We ran r2SCAN+rVV10 on the band of the C-H stretch of CH2 bonded to two C (the higher in wavenumber of 2 such; one mode per cell) at the reacting site after the step Ru(chd)(CO)3 → Ru(chd)(CO)2* + CO (chd = 1,3-cyclohexadiene) on alpha-cristobalite SiO2 (101) surface carrying 4.9 × 10¹⁴ single silanols/cm² (1.6 nm² surface cell) (remark: not checked against measurements; the product may have lower forms) and found that its out-of-plane IR intensity per cell is 0.9 km/mol.
We ran r2SCAN on Mo_Ga in luzonite Ga3AlAs4 (P-43m) (chemically ordered alloy) and found that its minimum Mo–As interatomic distance in charge state +1 is 2.49 Å, its off-center distance of the Mo dopant, charge state +1 is 0.01 Å, its minimum Mo–As interatomic distance in charge state -1 is 2.45 Å and its off-center distance of the Mo dopant, charge state -1 is 0.01 Å.